crystal & symmetry & method & formation energy [eV/atom] \\
\hline
MoIrRh3Ni3 & P-4m2, #115 & r2SCAN & 0.0 \\